First-principles data

* Na2AgPaSe4 [P2/m]: r²SCAN+rVV10 effective mass of electrons 9.20 m_e
* Ce₂GeCl₂ [#164]: r²SCAN+rVV10 effective mass of electrons 0.49 m_e
* CaCr₄(PO₄)₄ [#1]: r²SCAN+U effective mass of electrons 4.80 m_e
* SrCaBr₄ [#10]: r²SCAN+rVV10 effective mass of electrons 0.67 m_e
* Ba3ZrTa4O15 [P4/mbm]: DFT-r2SCAN effective mass of electrons 0.92 m_e
* MgFeP₂O₇ [#2]: r²SCAN+U effective mass of electrons 9.80 m_e
* SrAg2RuF8 [P2/m]: DFT-r2SCAN effective mass of electrons 45.00 m_e
* C₂₉H₂₉NO₈S₂ [#1]: r²SCAN+rVV10 effective mass of electrons 37.00 m_e
* Rb₂KGa₃F₁₂ [#166]: DFT-r2SCAN effective mass of electrons 0.57 m_e
* C₁₃H₁₀FNO₄S [#7]: r²SCAN+rVV10 effective mass of electrons 5.00 m_e
* Na₃Co(NO₂)₆ [#148]: r²SCAN+U effective mass of electrons 4.30 m_e
* Ag2InAlO4 [P-3m1]: DFT-r2SCAN effective mass of electrons 0.40 m_e